Computed values

When a neutral K vacancy in KNbO3 (Amm2) (30-atom cell, from the pure elements) is calculated with MACE-MPA-0 (machine-learned potential), the E$_{form}$ is 3.7 eV.
When a neutral Si interstitial in GeSi7 (P3m1) (32-atom cell, Si-rich) is calculated with rVV10 (remark: doubtful: it includes the strain energy of another functional's geometry), the E$_{form}$ is 3.6 eV.
We ran PET-OMat-S (machine-learned potential) on a neutral nitrogen monovacancy (V$_\text{N}$) (next to 1 Ge and 2 Si) in tetragonal GeSi$_5$N$_8$ (#82) (28-atom simulation cell, with respect to the elemental phases) and found that its E$_{form}$ is 3.6 eV.
We ran GGA-PBE on a neutral gallium monovacancy (V$_\text{Ga}$) in a sheet of gallium telluride (supercell of 36 atoms, under tellurium-rich conditions) and found that its E$_{form}$ is 1.4 eV.
When a neutral molybdenum monovacancy (V$_\text{Mo}$) in monoclinic lead molybdate (#15) (24-atom simulation cell, with respect to the elemental phases) is calculated with GGA-PBE (remark: doubtful: it includes the strain energy of another functional's geometry), the E$_{form}$ is 14.4 eV.
We ran SCAN on a neutral oxygen monovacancy (V$_\text{O}$) (site 1 of 4) in orthorhombic SrPbTi$_2$O$_6$ (#25) (30-atom simulation cell, with respect to the elemental phases) (remark: doubtful: it includes the strain energy of another functional's geometry) and found that its E$_{form}$ is 6.2 eV.
We ran r²SCAN on a neutral silicon monovacancy (V$_\text{Si}$) in monoclinic SiGe (#15) (supercell of 32 atoms, under germanium-rich conditions) and found that its E$_{form}$ is 2.0 eV.
When neutral hydrogen at an interstitial site (H$_\text{i}$) in orthorhombic LaAu$_2$ (#74) (supercell of 24 atoms, under lanthanum-rich conditions) is calculated with GGA-PBE, the E$_{form}$ is 0.2 eV.